At the PBEsol level, Li7SbO6 [R3] (remark: doubtful) shows a hole eff. mass (directional harmonic avg.) of 4.791 m_e.